With DFT-LDA, we obtain for ordered Si₀.₈₇₅Ge₀.₁₂₅ (R3, No. 146) a D(E) averaged from about 0.4 eV below to about 0.4 eV above EF of 0.109 states/eV per atom.